{"formula": "Y5Cu2", "sg": "C2/c", "xc": "r²SCAN", "calculated band gap Eg [eV]": 0.0}
{"formula": "ZrNbN2", "sg": "P63/mmc", "xc": "HSE06", "calculated band gap Eg [eV]": 0.0}